Simulation summary

- ScTe2As3Se (space group R3m): PBE+D3(BJ) average volume per atom 23.6 Å³/atom
- NbOS (space group Pmn21): DFT-PBEsol average volume per atom 15.4 Å³/atom